crystal; space group; case; method; remark; result
NiSe6F2; C2/m; -; LDA; -; volume per atom 19 Å3/atom
Ti4NbGe3(101) surface; I4/mcm; 11.3 Å slab; HISS; -; average DOS within approximately ±0.2 eV of the Fermi level 0.459 states/eV per atom
TiSn3S8; R-3m; neutral Ti interstitial, 24-atom cell; LDA; doubtful; "total magnetic moment per cell 0.000 μ_B; maximum spin magnetic moment on a single atom 0.000 μ_B"
ordered Sr0.75Ca0.25S; P4/mmm; -; PBEsol; -; incompressibility 55 GPa